Calculated properties

Crystal  System  Method  Remark  Formation energy [eV/atom]
RbI  sheet  PBE  doubtful: it includes the strain energy of another functional's geometry  -1.55